Calculated properties

When PbSnSSe (R3m) is calculated with DFT-r2SCAN (remark: doubtful: the gap is so narrow that the bands may be inverted), the hole eff. mass (directional harmonic avg.) is 0.130 m0.
When RbK3AuICl2 (Pm) is calculated with SOGGA, the hole eff. mass (directional harmonic avg.) is 1.583 m0.
We ran SCAN+rVV10 on Cd4Zn2SeS3Te2 (C2) (remark: doubtful) and found that its hole eff. mass (directional harmonic avg.) is 0.592 m0.
We ran DFT-r2SCAN on aluminum arsenate (I41md) and found that its hole eff. mass (directional harmonic avg.) is 1.352 m0 and its structural energy difference relative to the I-4 form is -12.76 meV per atom.
When RbKZn2Sb2 (P-3m1) is calculated with vdW-DF3-opt2, the hole eff. mass (directional harmonic avg.) is 0.065 m0.
When Cd6SeS5 (P-62m) is calculated with DFT-PBEsol (remark: doubtful), the hole eff. mass (directional harmonic avg.) is 0.441 m0.
We ran DFT-PBEsol on TlHBr (Immm) and found that its hole eff. mass (directional harmonic avg.) is 0.529 m0.
When Ca4Mg2SbAsBi2 (Cm) is calculated with DFT-r2SCAN, the hole eff. mass (directional harmonic avg.) is 0.228 m0.
When AgAuAlGaSe4 (I-4) is calculated with DFT-HSE06, the hole eff. mass (directional harmonic avg.) is 0.327 m0.
When BTaO4 (F-43m) is calculated with SCAN (remark: doubtful), the hole eff. mass (directional harmonic avg.) is 1.884 m0.
We ran DFT-PBEsol on In2GaAl3P6 (P31m) and found that its hole eff. mass (directional harmonic avg.) is 0.302 m0, its VRH shear modulus G is 40.42 GPa, its Hill-averaged Young's modulus is 103.7 GPa, its second-order elastic constant C11 is 138.5 GPa and its second-order elastic constant C12 is 56.18 GPa.
We ran AM05 on GaAl3SbAs3 (R3m) and found that its hole eff. mass (directional harmonic avg.) is 0.175 m0.
When La2Si2O7 (C2/m) is calculated with DFT-HSE06 (remark: doubtful), the hole eff. mass (directional harmonic avg.) is 2.166 m0.
We ran DFT-r2SCAN on silver metasilicate (P21/c) and found that its hole eff. mass (directional harmonic avg.) is 1.836 m0, its VRH shear modulus G is 14.40 GPa, its Hill-averaged Young's modulus is 39.44 GPa, its Poisson's ratio (Voigt–Reuss–Hill average) is 0.370 and its polycrystalline longitudinal elastic wave velocity vl is 3.478 km s⁻¹.
We ran r2SCAN+rVV10 on HPbSeCl (C2/m) and found that its hole eff. mass (directional harmonic avg.) is 0.713 m0 and its maximum phonon frequency at Γ (simulation cell) is 2386 cm⁻¹.
We ran GAM on PbCd4Te2Se3 (Cm) and found that its hole eff. mass (directional harmonic avg.) is 2.111 m0.
We ran DFT-r2SCAN on CuCd2GaTe4 (I-4) and found that its hole eff. mass (directional harmonic avg.) is 0.191 m0.
We ran DFT-r2SCAN on Cu2GeO2 (C2/c) (remark: doubtful) and found that its hole eff. mass (directional harmonic avg.) is 1.380 m0.
We ran DFT-PBEsol on Cs2MgI4 (I4/mmm) (remark: doubtful: two programs disagree under PBEsol) and found that its hole eff. mass (directional harmonic avg.) is 0.857 m0.
When In4Ga3P3As4 (R3m) is calculated with DFT-r2SCAN, the hole eff. mass (directional harmonic avg.) is 0.112 m0.
When BaSrScAsO6 (F-43m) is calculated with r2SCAN+D3(BJ)-ATM (remark: doubtful), the hole eff. mass (directional harmonic avg.) is 1.243 m0.
We ran DFT-r2SCAN on Ba4Sn3GeO12 (P1) and found that its hole eff. mass (directional harmonic avg.) is 4.378 m0 and its maximum phonon frequency at Γ (simulation cell) is 784.2 cm⁻¹.
We ran DFT-r2SCAN on Li2TlRhO4 (P2/m) and found that its hole eff. mass (directional harmonic avg.) is 1.381 m0.
We ran DFT (LDA) on AgAlSiO4 (I-4) and found that its hole eff. mass (directional harmonic avg.) is 3.748 m0.